DFT results

When tetragonal Sn5MgO6 (space group P4mm) (+0.8% biaxial strain in the (001) plane) is calculated with r²SCAN+D3(BJ), the relative change in the (001) interplanar spacing is -0.701 %.